With TASK, we obtain for Cu2Sb-type MnAlGe (P4/nmm) a magnetization M of 1.00 μB/atom. In the lab, it shows a saturation moment per atom of 0.567 μB (Cu2Sb type, spontaneous moment).